Simulation summary

[DFT-PBEsol] monoclinic LiYMgWN4 (Pc): maximum thickness-shear mode (TSM) coupling k² = 41.1 %, largest transverse piezoelectric stress coefficient e31,f of a film clamped in plane = 2.21 C/m², maximum energy harvesting figure of merit e31,f²/ε = 32.2 GPa
[DFT-r2SCAN] triclinic Zn8(NH2)8ClF7 (P1): maximum thickness-shear mode (TSM) coupling k² = 18.6 %, largest transverse piezoelectric stress coefficient e31,f of a film clamped in plane = 0.31 C/m², maximum energy harvesting figure of merit e31,f²/ε = 1.3 GPa
[DFT-r2SCAN] monoclinic KCuMgSiS4 (Pc): maximum thickness-shear mode (TSM) coupling k² = 28.5 %, thin-film sensor figure of merit (FOM) under substrate clamping = 10.6 GV/m
[DFT-r2SCAN] monoclinic Cs3TaNb2O6F6 (Pc): maximum thickness-shear mode (TSM) coupling k² = 24.5 %, largest transverse piezoelectric stress coefficient e31,f of a film clamped in plane = 3.07 C/m², maximum energy harvesting figure of merit e31,f²/ε = 29.9 GPa
[DFT-r2SCAN] hexagonal LiSrAsO4 (P6_3): maximum thickness-shear mode (TSM) coupling k² = 0.3 %, largest transverse piezoelectric stress coefficient e31,f of a film clamped in plane = 0.21 C/m², maximum energy harvesting figure of merit e31,f²/ε = 0.5 GPa